DFT results

compound  space group  method  elastic stiffness c44 [GPa]  ν_VRH  aggregate compressional wave velocity V_P [km s⁻¹]  polycrystalline transverse sound velocity [km s⁻¹]  θ_D from the mean sound velocity [K]
Zr4InC2S  #187  SevenNet-0 (machine-learned potential)  48.23  0.331  5.470  2.752  356.4